Calculations on the gas-phase ion-pair formation e⁻ + SbO(OH) → Sb(OH)⁺ + O⁻ + e⁻ with r2SCAN-D4//ωB97X-D3(BJ) (remark: not checked against measurements) yield a thermochemical threshold energy at 0 K of 11.43 eV. With PBE0-D3(BJ)//ωB97X-D3(BJ), we obtain for the gas-phase electron-impact dissociative ionization NbBr2 + e⁻ → Br⁺ + NbBr + 2e⁻ (remark: not checked against measurements) a thermochemical threshold energy at 0 K of 16.04 eV. Calculations on the gas-phase dissociative electron attachment e⁻ + Sn(OMe) → Sn + OCH3⁻ with B2GP-PLYP-D3(BJ)//ωB97X-D3(BJ) (remark: not checked against measurements; an atom's spin-orbit lowering may be too small) yield a thermochemical threshold energy at 0 K of 1.69 eV. Calculations on the gas-phase dissociative electron attachment e⁻ + MoCl4(NEtMe) → MoCl4⁻ + NEtMe with r2SCAN-D4//ωB97X-D3(BJ) (remark: not checked against measurements) yield a thermochemical threshold energy at 0 K of -0.72 eV. With CCSD(T)//ωB97X-D3(BJ), we obtain for the gas-phase dissociative electron attachment e⁻ + AlH2(NMe2) → AlH2⁻ + NMe2 (remark: not checked against measurements) a thermochemical threshold energy at 0 K of 3.01 eV. With r2SCAN-D4//ωB97X-D3(BJ), we obtain for the Br⁺ + Si + 2e⁻ channel in the electron ionization of gas-phase SiBr (remark: not checked against measurements) a thermochemical threshold energy at 0 K of 15.65 eV. With PBE0-D3(BJ)//ωB97X-D3(BJ), we obtain for the gas-phase dissociative ionization e⁻ + SiMe(NCO) → Si(NCO) + CH3⁺ + 2 e⁻ (remark: not checked against measurements) a thermochemical threshold energy at 0 K of 13.01 eV. Calculations on the gas-phase dissociative electron attachment e⁻ + Al(EtCp)Me2 → AlMe2 + EtCp⁻ with ωB97M-V//ωB97X-D3(BJ) (remark: not checked against measurements) yield a thermochemical threshold energy at 0 K of 1.82 eV. Calculations on the gas-phase dissociative ionization e⁻ + RuCp(CO) → Ru(CO) + Cp⁺ + 2 e⁻ with r2SCAN-D4//ωB97X-D3(BJ) (remark: not checked against measurements) yield a thermochemical threshold energy at 0 K of 11.69 eV. With PBE0-D3(BJ)//ωB97X-D3(BJ), we obtain for the CCl3 + Br⁻ channel of DEA to gaseous CCl3Br (remark: not checked against measurements) a thermochemical threshold energy at 0 K of -1.13 eV. Calculations on dissociative ionization of gaseous AlCl2(OH) by electron impact to give AlCl2 + OH⁺ + 2 e⁻ with PBE0-D3(BJ)//ωB97X-D3(BJ) (remark: not checked against measurements) yield a thermochemical threshold energy at 0 K of 18.13 eV. Calculations on the gas-phase dissociative ionization e⁻ + Al(OMe) → Al + OCH3⁺ (rearranged) + 2 e⁻ with PBE0-D3(BJ)//ωB97X-D3(BJ) (remark: not checked against measurements) yield a thermochemical threshold energy at 0 K of 12.15 eV.